Computed values

According to DFT-HSE06, As on N's site next to Mn on Ga's site in wurtzite GaN [P63mc] (charge +2, spin 1, about C3v symmetry, nucleus: Ga with 4 N at 1.93 to 1.95 Å, 5.82 Å from the atom with the most spin, mean of 6 alike) (remark: the isotropic part lacks core polarization) has a ⁶⁹Ga principal hyperfine coupling constant (smallest in magnitude) of 2.01 MHz, a middle principal value of A(⁶⁹Ga) by magnitude of 2.11 MHz and a largest-magnitude principal value of the ⁶⁹Ga hyperfine tensor of 2.31 MHz.
At the DFT-HSE06 level, Li on Ga's site in beta-Ga2O3 [C2/m] (charge +1, spin 3/2, on the Ga site with 4 O at a mean 1.84 Å, about Cs symmetry, nucleus: Ga with 6 O at 1.93 to 2.06 Å, 2.03 Å from the atom with the most spin, mean of 2 alike) (remark: the ground state is unsure; the isotropic part lacks core polarization) shows a ⁶⁹Ga principal hyperfine coupling constant (smallest in magnitude) of -20.8 MHz, a middle principal value of A(⁶⁹Ga) by magnitude of -21.1 MHz and a largest-magnitude principal value of the ⁶⁹Ga hyperfine tensor of -21.7 MHz.
At the DFT-HSE06 level, Ga-site Zn neighboring a missing P atom (ZnGa–VP) in GaP (charge +1, spin 1/2, about C3v symmetry, nucleus: Ga with 4 P at 2.36 to 2.39 Å, 3.68 Å from the atom with the most spin, mean of 6 alike) (remark: this charge is never the stable one; the isotropic part lacks core polarization) shows a ⁶⁹Ga principal hyperfine coupling constant (smallest in magnitude) of 29.2 MHz, a middle principal value of A(⁶⁹Ga) by magnitude of 29.8 MHz and a largest-magnitude principal value of the ⁶⁹Ga hyperfine tensor of 34.7 MHz.
According to DFT-HSE06, Si-site Al neighboring Si-site Ga (AlSi–GaSi) in alpha-quartz SiO₂ [P3₂21] (charge -1, spin 1/2, about C1 symmetry, nucleus: Ga with 4 O at 1.78 to 1.90 Å, part of the defect, 1.9 Å from the atom with the most spin) (remark: the isotropic part lacks core polarization) has a ⁶⁹Ga principal hyperfine coupling constant (smallest in magnitude) of -74.1 MHz, a middle principal value of A(⁶⁹Ga) by magnitude of -78.4 MHz and a largest-magnitude principal value of the ⁶⁹Ga hyperfine tensor of -80.2 MHz.
According to DFT-HSE06, Zr-site Ga neighboring F at an interstitial site (Ga_Zr–Fᵢ) in monoclinic ZrO₂ [P2₁/c] (charge -1, spin 1/2, about C1 symmetry, nucleus: Ga with 4 O at 1.90 to 1.97 Å, part of the defect, 3.56 Å from the atom with the most spin) (remark: this charge is never the stable one; the isotropic part lacks core polarization) has a ⁶⁹Ga principal hyperfine coupling constant (smallest in magnitude) of -0.14 MHz, a middle principal value of A(⁶⁹Ga) by magnitude of -0.98 MHz and a largest-magnitude principal value of the ⁶⁹Ga hyperfine tensor of -1.04 MHz.
At the DFT-HSE06 level, Mg-site B neighboring Mg-site Ga (BMg–GaMg) in MgO (charge +1, spin 1/2, about Cs symmetry, nucleus: Ga with 6 O at 1.96 to 2.13 Å, part of the defect, 3.47 Å from the atom with the most spin) (remark: this charge is never the stable one; the isotropic part lacks core polarization) shows a ⁶⁹Ga principal hyperfine coupling constant (smallest in magnitude) of 4.46 MHz, a middle principal value of A(⁶⁹Ga) by magnitude of 4.86 MHz and a largest-magnitude principal value of the ⁶⁹Ga hyperfine tensor of 5.42 MHz.